Compound & Symmetry & System & Theory & Remark & Result \\
\hline
monoclinic In5ZnPd6 & C2/m & palladium-site cobalt (next to 7 In, 6 Pd and 1 Zn), sublattice concentration 1/12 & r2SCAN & doubtful & M_tot per cell 1.87 μ_B \\
orthorhombic SnAg2Se3 & Fdd2 & silver-site manganese (site 1 of 3), sublattice concentration 1/8 & MS-PBEl & doubtful: the moment doesn't fit the electron count, so bands are partly filled on this k-mesh & M_tot per cell 4.356 μ_B; largest local spin magnetic moment μ_spin 4.216 μ_B \\
tetragonal Ac2MgO4 & I4/mmm & oxygen-site phosphorus (next to 2 Mg), sublattice concentration 1/20 & AM05 & - & M_tot per cell 1 μ_B; largest local spin magnetic moment μ_spin 0.283 μ_B \\
ZnSnSb2 & I-42d & Mn substituting for Sn, 25% Mn & PBEsol & doubtful: the moment doesn't fit the electron count, so bands are partly filled on this k-mesh & M_tot per cell 3.468 μ_B; largest local spin magnetic moment μ_spin 3.580 μ_B \\
orthorhombic TiZn2O4 & Imma & zinc-site gallium (4-fold site), sublattice concentration 1/8 & PBEsol & doubtful & M_tot per cell 0.238 μ_B; largest local spin magnetic moment μ_spin 0.109 μ_B \\
andalusite (Al2SiO5) & - & aluminum-site lead (5-fold site), sublattice concentration 1/8 & LDA & doubtful & M_tot per cell 0.453 μ_B; largest local spin magnetic moment μ_spin 0.125 μ_B \\
triclinic Ga3InTeSe3 & P1 & selenium-site phosphorus (site 6 of 6), sublattice concentration 1/12 & LDA & doubtful & M_tot per cell 0.324 μ_B; largest local spin magnetic moment μ_spin 0.021 μ_B \\
KAlSiO4 & I-4 & Pb substituting for Al, 1 in 4 & PBEsol & - & M_tot per cell 1 μ_B; largest local spin magnetic moment μ_spin 0.193 μ_B \\
anatase TiO2 & - & titanium-site gold, sublattice concentration 1/10 & PBEsol+SOC & - & M_tot per cell 0.989 μ_B; largest local spin magnetic moment μ_spin 0.366 μ_B; maximum absolute site-resolved orbital moment m_orb 0.222 μ_B \\
tetragonal Pb2SeTe & I41/amd & neutral selenium-on-lead antisite, supercell of 32 atoms & r2SCAN+rVV10 & doubtful: the moment doesn't fit the electron count, so bands are partly filled on this k-mesh & M_tot per cell 1 μ_B; largest local spin magnetic moment μ_spin 0.342 μ_B \\
monoclinic Cd3Mg3S5Te & Cm & sulfur-site arsenic (site 3 of 5), sublattice concentration 1/15 & HSE06 & doubtful & M_tot per cell 0.000 μ_B; largest local spin magnetic moment μ_spin 0.149 μ_B \\
cubic AlN & Fm-3m & aluminum-site zinc, sublattice concentration 1/16 & LDA & doubtful & M_tot per cell 0.220 μ_B; largest local spin magnetic moment μ_spin 0.015 μ_B \\